Q: What does rev-vdW-DF2 give for the band of the skeletal bend at CH bonded to two C and O (mixed with the skeletal bend at Hf bonded to five O; rock of CH3 bonded to C; the higher in wavenumber of 2 such; 4 modes per cell) at the reacting site after the step O-H* + Hf(OiPr)4 → O-Hf(OiPr)3* + iPrOH on (101) surface of α-cristobalite SiO2 with 4.9 Q³ silanols/nm² (1.6 nm² cell) (remark: such values missed their lab check in r2SCAN+rVV10; the product may have lower forms)?
A: The intensity-weighted mean harmonic frequency is 451 cm⁻¹.

Q: What does r²SCAN+rVV10 give for a gain peak (mostly the Si-H stretch of SiH bonded to three Si; the lower in wavenumber of 2 such) in the infrared difference spectrum (after less before, reacting groups only, field normal to the surface, 20 cm-1 line width) of the step Si-H* + Mo(NtBu)2(NMe2)2 → Si-Mo(NtBu)2(NMe2)* + HNMe2 on H-terminated Si(100)-(2×1) (one H per dimer atom) (1.2 nm² cell) (remark: the product may have lower forms)?
A: The ν̃_harm is 2136 cm⁻¹.

Q: What does r²SCAN+rVV10 give for the band of the twist of NH2 bonded to Hf and Si (mixed with the wag of NH2 bonded to Hf and Si; one mode per cell) at the reacting site after the step N-H* + HfCl4 → N-HfCl3* + HCl on β-Si3N4(10-10) with 4.5 NH2 and 4.5 NH per nm² (1.3 nm² cell) (remark: such values missed their lab check in r2SCAN+rVV10; the product may have lower forms)?
A: The ν̃_harm is 1096 cm⁻¹ and the ν̃_harm with H replaced by ²H is 839 cm⁻¹.

Q: What does PBEsol give for the band of the Si-C stretch of CH3 bonded to Si (mixed with the rock of CH3 bonded to Si; 2 modes per cell) at the reacting site after the step O-H* + O-SiMe2(NMe2)* → (O)2SiMe2* + HNMe2 (earlier: SiMe2(NMe2)2 binds at O-H and loses NMe2 as HNMe2) on amorphous InGaZnO4 with a surface OH density of 6.9 nm⁻² (1.2 nm² cell) (remark: such values missed their lab check in r2SCAN+rVV10; one small patch, and a learned potential made the glass; the product may have lower forms)?
A: The intensity-weighted mean harmonic frequency is 646 cm⁻¹.

Q: What does PBEsol give for the band of the bend of CH bonded to two C and Ru (mixed with the C-C stretch of CH bonded to two C and Ru; the 2nd highest in wavenumber of 7 such; 2 modes per cell) at the reacting site after the step RuCp2 → Ru(C5H5)* + C5H5* on bare Ru(0001) surface (1.0 nm² cell) (remark: such values missed their lab check in r2SCAN+rVV10; the product may have lower forms)?
A: The intensity-weighted mean harmonic frequency is 1316 cm⁻¹.

Task: estimate the PBEsol result for the band of the O-H stretch of OH bonded to two Hf (2 modes per cell) at the reacting site before the step O-H* + HfCp2Cl2 → O-Hf(C5H5)2Cl* + HCl on hydroxylated m-HfO2(-111) with 2.3 terminal and 2.3 bridging OH groups per nm² (1.3 nm² cell) (remark: such values missed their lab check in r2SCAN+rVV10; other bonds also changed, which the equation doesn't show).
Answer: intensity-weighted mean harmonic frequency 3636 cm⁻¹

Q: What does r²SCAN+rVV10 give for the band of the bend of CH bonded to two C and W (mixed with the C-N stretch of NH bonded to C and two W; the 2nd highest in wavenumber of 7 such; 2 modes per cell) at the reacting site after the step aniline → NHPh* + H* (aniline dissociates at a bond to H) on bare W(110) surface (1.1 nm² cell) (remark: such values missed their lab check in r2SCAN+rVV10; the product may have lower forms)?
A: The intensity-weighted mean harmonic frequency is 1114 cm⁻¹ and the ν̃_harm with H replaced by ²H is 952 cm⁻¹.

Task: estimate the HSE06 at r²SCAN's lattice result for a vacancy of O next to interstitial H in alpha-quartz GeO2 (P3121) (charge -1, C2 symmetry, local vibrational mode: the 2nd highest of 4, a bend or wag of H across its bond to O) (remark: the structure may be metastable in r2SCAN).
Answer: ν_harm 1096 cm⁻¹

Task: estimate the RPBE at r²SCAN's lattice result for Ga on Si's site next to interstitial O in zinc-blende SiGe (F-43m) (an ordered alloy, charge -1, Cs symmetry, local vibrational mode: the 2nd highest of 3).
Answer: harmonic frequency calculated in the 64-atom host supercell with one k-point 484 cm⁻¹

Task: estimate the r²SCAN+rVV10 result for the band of the Al-C stretch of C bonded to Al and O (one mode per cell) at the reacting site after the step Ru(dmbd)(CO)3 → Ru(dmbd)(CO)2* + CO* (dmbd = 2,3-dimethylbutadiene) on bare Al(111) surface (1.1 nm² cell) (remark: such values missed their lab check in r2SCAN+rVV10; the product may have lower forms).
Answer: ν̃_harm 417 cm⁻¹ and ν̃_harm with H replaced by ²H 417 cm⁻¹

Q: What does HSE06 at r²SCAN's lattice give for the C_O–C_O pair in sapphire (Al2O3) (charge +1, C1 symmetry, local vibrational mode: the only one, mainly a stretch of C-C) (remark: its lab check passed, but had no case like this)?
A: The ν_harm is 1584 cm⁻¹.

Q: What does HSE06 at r²SCAN's lattice give for the N_O–Al_In pair in cubic In2O3 (charge +2, C1 symmetry, local vibrational mode: the 3rd highest of 3 found about its light atoms, in a phonon gap) (remark: its lab check passed, but had no case like this)?
A: The ν_harm is 279 cm⁻¹.